First-principles data

MoMnFeAl [P4mm] by DFT-r2SCAN → DOS near E$_F$ (about ±0.2 eV) 0.400 states/eV per atom, mean carrier speed at the Fermi energy 2.677 10⁵ m/s
TiAu$_4$ [I4/m] by WC → DOS near E$_F$ (about ±0.2 eV) 0.703 states/eV per atom
CaCuAl [P4/nmm] by WC → DOS near E$_F$ (about ±0.2 eV) 0.522 states/eV per atom
WMoSi$_2$C$_4$ [P3m1] by r2SCAN-L → DOS near E$_F$ (about ±0.2 eV) 0.410 states/eV per atom
Ag$_3$AsSe$_4$ [P-43m], under biaxial strain of -2.4% in the (111) plane, other dimensions fixed by MGGAC (remark: doubtful) → DOS near E$_F$ (about ±0.2 eV) 0.297 states/eV per atom
Mn$_2$Ga$_2$S$_5$ [P-3m1] by v2-sregTM (remark: not the ground state; doubtful) → DOS near E$_F$ (about ±0.2 eV) 0.130 states/eV per atom
MoPt [Pmma], +1.2% shear strain between [010] and [001] by vdW-DF3-opt2 → DOS near E$_F$ (about ±0.2 eV) 0.751 states/eV per atom, mean carrier speed at the Fermi energy 3.689 10⁵ m/s, E$_{strain}$ 0.912 meV atom⁻¹, tangential stress 1.595 GPa
TiPt$_6$Pd [P4/mmm], (001) plane strained biaxially by -2% by LDA (VWN)+SOC → DOS near E$_F$ (about ±0.2 eV) 0.947 states/eV per atom
MnNi$_2$Ga [P4/mmm] by DFT-PBEsol → DOS near E$_F$ (about ±0.2 eV) 0.485 states/eV per atom, mean carrier speed at the Fermi energy 3.509 10⁵ m/s, spin polarization near E$_F$ -35.18 %, highest spin moment of any atom 3.304 μB [experiment: MnNi2Ga (tetragonal martensite): ordered moment = 2.83 μB (for Mn, extrapolated to 0 K by fit, polarised neutron scattering)]
AgPt [P4/nmm] by SCAN → DOS near E$_F$ (about ±0.2 eV) 0.811 states/eV per atom, mean carrier speed at the Fermi energy 4.335 10⁵ m/s
Mo$_2$GeSi$_3$ [C2] by DFT-PBEsol → DOS near E$_F$ (about ±0.2 eV) 0.249 states/eV per atom, G$_H$ 114.8 GPa, Young's modulus E in the Hill approximation 290.6 GPa, orientationally averaged unscreened plasma frequency 1.980 eV, ⟨ρλ⟩ (orientational average) 43.58 10⁻¹⁶ Ω m², Hill-averaged Poisson ratio 0.265
A15 V$_3$Au [Pm-3n] by PBEsol+SOC → DOS near E$_F$ (about ±0.2 eV) 1.793 states/eV per atom
epsilon-Ag3Sn [Pmmn], +1.5% uniaxial strain along [010], other dimensions held by DFT-PBEsol → DOS near E$_F$ (about ±0.2 eV) 0.260 states/eV per atom, E$_{strain}$ 1.809 meV atom⁻¹, σ$_{uniaxial}$ (tensile > 0) 1.956 GPa
SrNiCu$_2$ [R-3m] by WC → DOS near E$_F$ (about ±0.2 eV) 0.485 states/eV per atom, mean carrier speed at the Fermi energy 4.991 10⁵ m/s
PrNi$_2$SiGe [Cmcm] by DFT-HSE06 (remark: not the ground state) → DOS near E$_F$ (about ±0.2 eV) 0.483 states/eV per atom, spin polarization near E$_F$ -12.66 %, highest spin moment of any atom 2.007 μB
VS$_2$ [R3m], uniaxially strained by -3.6% along [1-100], zero transverse strain by r2SCAN+D3(BJ) → DOS near E$_F$ (about ±0.2 eV) 0.204 states/eV per atom, mean carrier speed at the Fermi energy 1.767 10⁵ m/s, spin polarization near E$_F$ -61.68 %, highest spin moment of any atom 0.909 μB, E$_{strain}$ 13.78 meV atom⁻¹, σ$_{uniaxial}$ (tensile > 0) -7.281 GPa
Ti$_5$Zn [P4/mmm] by rSCAN → DOS near E$_F$ (about ±0.2 eV) 1.312 states/eV per atom
ZrVS$_4$ [Cm], constrained to the ZrMoS$_4$ lattice by HSE06+D3(BJ) → DOS near E$_F$ (about ±0.2 eV) 0.136 states/eV per atom, spin polarization near E$_F$ 87.97 %, highest spin moment of any atom 1.029 μB
Ag2Au [Cmcm], on the lattice of Ag2In by DFT-HSE06 → DOS near E$_F$ (about ±0.2 eV) 0.243 states/eV per atom
CaScZn4 [Pmmm] by DFT-PBEsol → DOS near E$_F$ (about ±0.2 eV) 0.572 states/eV per atom
BaZnInSn [R3m] by TM → DOS near E$_F$ (about ±0.2 eV) 0.476 states/eV per atom, mean carrier speed at the Fermi energy 5.253 10⁵ m/s
HfZrPtTe$_6$ [P3m1] by DFT-PBEsol → DOS near E$_F$ (about ±0.2 eV) 0.302 states/eV per atom
WMoRuPt [Pmmm] by DFT-PBEsol → DOS near E$_F$ (about ±0.2 eV) 0.569 states/eV per atom, mean carrier speed at the Fermi energy 5.790 10⁵ m/s, G$_H$ 177.6 GPa, Young's modulus E in the Hill approximation 450.4 GPa, Hill-averaged Poisson ratio 0.268, speed of sound (longitudinal, polycrystalline) 5.863 km/s
Au$_6$Ag [P4/mmm] by HISS+SOC → DOS near E$_F$ (about ±0.2 eV) 0.201 states/eV per atom